Calculated properties

| formula | system | theory | remark | oxygen-17 quadrupole coupling constant (QCC) [MHz] |
|---|---|---|---|---|
| zircon-type hafnium silicate | Mn substituting for Hf (Mn_Hf), charge -1, spin 2, about C2v symmetry, nucleus: O with 1 Si at 1.64 Å, 1 Mn at 1.97 Å and 1 Hf at 2.28 Å, 1.97 Å from the atom with the most spin, mean of 2 alike | DD-PBE0 on HSE06 geometries | the sign means little, as η is near 1 | -4.58 |